DFT results

According to HSE06, F at the O position neighboring B at the Si position in alpha-quartz silicon dioxide (charge -1, spin 1/2, about C1 symmetry, nucleus: O with 2 Si at 1.60 to 1.65 Å, 1.65 Å from the atom with the most spin, the lower in isotropic coupling's size of 2 such) (remark: this charge is never the stable one) has a net p spin on the atom (in its PAW sphere) of 0.026 electrons.
At the HSE06 level, As at the O position in alpha-aluminium oxide (space group R-3c) (charge 0, spin 1/2, about C2 symmetry, nucleus: O with 4 Al at 1.88 to 1.98 Å, 2.77 Å from the atom with the most spin, mean of 2 alike) shows a net p spin on the atom (in its PAW sphere) of 0.043 electrons.
At the HSE06 level, C at the N position neighboring C at the N position in beta-trisilicon tetranitride (charge -1, spin 1/2, on the N site with 3 Si at a mean 1.73 Å and the N site with 3 Si at a mean 1.73 Å, about C3h symmetry, nucleus: N with 3 Si at 1.73 to 1.76 Å, 2.94 Å from the atom with the most spin, mean of 6 alike) (remark: this charge is never the stable one) shows a net p spin on the atom (in its PAW sphere) of 0.004 electrons.
According to HSE06, interstitial O next to interstitial O in monoclinic HfO2 (space group P21/c) (charge +1, spin 1/2, about C1 symmetry, nucleus: O with 3 Hf at 2.07 to 2.13 Å and 1 O at 2.20 Å, 2.2 Å from the atom with the most spin) has a net p spin on the atom (in its PAW sphere) of 0.156 electrons.